amorphous Al2O3 on amorphous InGaZnO4, O atom (bonded to 2 Ga at 1.82 Å and 1 Zn at 1.92 Å; 3.0 Å from the defect's centre; 2.5 Å into the amorphous InGaZnO4 from the interface) at an O vacancy with added S (charge 0; 2.6 Å into the amorphous InGaZnO4 from the interface) in a stack | HSE06 (remark: one small model of the interface) | ground-state intrinsic atomic orbital (IAO) charge on the oxygen atom -0.90 e
HfO₂/Si(001), O atom (bonded to 3 Hf at 2.03 to 2.28 Å; 2.4 Å from the defect's centre; 2.8 Å into the amorphous HfO2 from the interface) at an O vacancy (charge 0; 2.7 Å into the amorphous HfO2 from the interface) in a stack | HSE06 (remark: one small model of the interface) | ground-state intrinsic atomic orbital (IAO) charge on the oxygen atom -0.78 e
HfO₂ on SiO₂ (both amorphous), O atom (bonded to 1 Si at 1.59 Å and 1 Hf at 2.02 Å with an angle of 160°; 5.0 Å from the defect's centre; 0.2 Å into the amorphous SiO2 from the interface) at interstitial O (charge -2; 1.4 Å into the amorphous SiO2 from the interface) in a stack | HSE06 (remark: one small model of the interface; includes a wider rearrangement of the stack; a lower structure may be missing) | ground-state intrinsic atomic orbital (IAO) charge on the oxygen atom -0.89 e
SiO₂ on (112̄0) 4H-SiC, O atom (bonded to 2 Si at 1.58 to 1.59 Å with an angle of 161°; 4.7 Å from the defect's centre; 4.9 Å into the amorphous SiO2 from the interface) at an O vacancy (charge 0; 2.0 Å into the amorphous SiO2 from the interface) in a stack | HSE06 (remark: one small model of the interface) | ground-state intrinsic atomic orbital (IAO) charge on the oxygen atom -0.93 e